Simulation summary

Compound, Symmetry, Case, Method, Remark, Result
ZnHgS2, "Pna21, orthorhombic", "biaxial ε∥ = -1%, (001) plane", DFT-HSE06, -, lowest ω_opt(Γ) (< 0 if imaginary) 33.18 cm^-1
CdCu2GeSeTe3, "Cm, monoclinic", "biaxial ε∥ = +0.75%, (001) plane", DFT-r2SCAN, -, maximum first-shell bond length around tellurium 2.860 Å; lattice strain perpendicular to the (001) planes -0.944 %
LaCo2Ga2B, P4/mmm, -, OFR2, -, density of states within about 0.2 eV of the Fermi energy 0.464 states/eV per atom; spin polarization near EF 39.42 %; maximum atom-resolved spin moment 0.757 Bohr magnetons
Al2Zn2Ca, "I4/mmm, tetragonal", -, MS-PBEl, doubtful: it includes the strain energy of another functional's geometry, heat of formation -0.28 eV/atom
AlNbSc2C, "P4/mmm, tetragonal", lattice fixed to that of Sc2ZrAlC, DFT-r2SCAN, -, density of states within about 0.2 eV of the Fermi energy 0.536 states/eV per atom; free-carrier plasma energy averaged over all directions 3.742 eV; in-plane Drude plasma frequency 3.321 eV; unscreened plasma frequency along c 4.466 eV; directionally averaged resistivity–mean free path product 15.53 10⁻¹⁶ Ω m²; ab-plane ρ × λ 18.53 10⁻¹⁶ Ω m²
HgCdS2, "C2, monoclinic", "biaxial ε∥ = +1.2%, (010) plane", DFT-r2SCAN, -, lattice strain perpendicular to the (010) planes -0.940 %
RhAg2RbF6, "R-3, rhombohedral", "under biaxial strain of +1.6% in the (11-20) plane, other dimensions fixed", DFT-PBEsol, -, static k value 7.0
Au2ThRb2Te4, "C2/m, monoclinic", -, PET-MAD-S 1.6 (machine-learned potential), -, B0 18 GPa